DFT (r2SCAN) run on Hf2TaTiSi8 [Pm] (remark: doubtful: it includes the strain energy of another functional's geometry) finished: formation energy per atom = -0.47 eV atom⁻¹
DFT (PBEsol) run on monoclinic MgCd4HgSeS5 [Cm] finished: formation energy per atom = -0.66 eV atom⁻¹
rev-vdW-DF2 run on MoReS4 [Pmma], sheet, 1 layer finished: formation energy per atom = -0.70 eV atom⁻¹
PBE+D3 run on orthorhombic SrPbGeO4 [P212121] finished: formation energy per atom = -2.00 eV atom⁻¹
MS2 run on trigonal titanium orthosilicate (TiSiO4) [P321] (remark: doubtful: it includes the strain energy of another functional's geometry) finished: formation energy per atom = -2.98 eV atom⁻¹
RPBE+D3 run on orthorhombic Al2PCl [Pmn21] finished: formation energy per atom = -0.62 eV atom⁻¹
rSCAN run on cubic Bi2Ge2O7 [Fd-3m] (remark: doubtful: it includes the strain energy of another functional's geometry) finished: formation energy per atom = -1.60 eV atom⁻¹
DFT (PBEsol) run on monoclinic In2Ga3As2N3 [C2] finished: formation energy per atom = -0.17 eV atom⁻¹
DFT (PBE) run on hexagonal AuCu3 [P-6m2] finished: formation energy per atom = 0.06 eV atom⁻¹ [lab value: AuCu3 (phase not stated): formation enthalpy = -27.5 kJ/mol (298 K)]
DFT (PBE) run on monoclinic Ge2SnSi3N8 [Pm] (remark: doubtful: it includes the strain energy of another functional's geometry) finished: formation energy per atom = -0.38 eV atom⁻¹
LAK run on triclinic SnGeSi2O8 [P1] (remark: doubtful: it includes the strain energy of another functional's geometry) finished: formation energy per atom = -2.36 eV atom⁻¹
rSCAN run on cubic Al4Sb3As [P-43m] finished: formation energy per atom = -0.34 eV atom⁻¹